{"formula": "PdNiCu2", "sg": "R-3m", "case": "(10-10) surface, 4.5 Å film", "xc": "GGA-PBEsol", "⟨dNN⟩ [angstrom]": 2.410, "extent of the slab's atomic coordinates along the surface normal [angstrom]": 4.222, "minimum interatomic distance [angstrom]": 2.326}
{"formula": "Ag3Cu2", "sg": "P4mm", "case": "(110) surface, 8.1 Å film", "xc": "GGA-PBEsol", "WF [eV]": 4.5}
{"formula": "orthorhombic SiO2", "sg": "Ibam", "case": "Cd_{Si} center (site 2 of 2), 16.7% Cd", "xc": "TASK", "total spin magnetic moment of the cell [Bohr magnetons]": 2, "largest on-site spin moment [Bohr magnetons]": 0.603}
{"formula": "monoclinic Sc2Nb2Fe2SiGe3", "sg": "Cm", "xc": "MACE-MPA-0 (machine-learned potential)", "volume [Å^3/atom]": 16}
{"formula": "(100) tetragonal CaNiSiGe2 surface", "sg": "I4mm", "case": "6.3 Å film", "xc": "DFT-LDA", "WF [eV]": 4.2}
{"formula": "(110) orthorhombic SnGe2 surface", "sg": "Imma", "case": "6.0 Å film, hydrogen-capped", "xc": "r2SCAN+rVV10", "valence band maximum below the vacuum level [eV]": 5.2}
{"formula": "monoclinic Ge2ZrF8", "sg": "C2/m", "case": "atomically thin sheet, 3 layers", "xc": "r2SCAN+rVV10", "remark": "doubtful", "effective mass of electrons [m_e]": 3.53}
{"formula": "Pb4SnSe5", "sg": "C2/m", "case": "(100) surface, 6.2 Å film", "xc": "HSE12", "calculated VBM–CBM gap [eV]": 1.0}
{"formula": "tetragonal Ti3VC2N2", "sg": "P4/mmm", "case": "W_{V} center, 1 in 4", "xc": "HSE", "substitution energy [eV]": 1.4}
{"formula": "LaVO4", "sg": "I41/a", "case": "(001) surface, 14.8 Å film", "xc": "SCAN+rVV10", "remark": "doubtful: it includes the strain energy of another functional's geometry", "E_surf [J/m^2]": 0.9}
{"formula": "monoclinic Ba2SrCaTe4", "sg": "P2/m", "xc": "TPSS", "volume [Å^3/atom]": 39}
{"formula": "Ta8Mo", "sg": "I4/mmm", "case": "(101) surface, 12.3 Å film", "xc": "r²SCAN", "remark": "doubtful", "electronic density of states near the Fermi level (within about 0.2 eV) [states/eV per atom]": 0.992}
{"formula": "monoclinic Mn4SnO8", "sg": "C2/m", "xc": "OFR2", "remark": "not the ground state", "largest on-site spin moment [Bohr magnetons]": 3.685}
{"formula": "(001) tetragonal Pt2NiCu3 surface", "sg": "I4_1/amd", "case": "11.0 Å film", "xc": "r2SCAN+rVV10", "E_surf [J/m^2]": 2.3}
{"formula": "tetragonal ordered In0.75Ga0.25Sb", "sg": "P-4m2", "case": "V_{In}⁰ center (site 1 of 2), 32-atom cell, from the pure elements", "xc": "PET-MAD-S 1.6 (machine-learned potential)", "E_f [eV]": 2.5}
{"formula": "tetragonal Sc5PSe4", "sg": "I4/m", "xc": "PET-OMAD-S (machine-learned potential)", "lowest optical-branch frequency at the BZ center (negative for an imaginary mode) [cm⁻¹]": 90.20}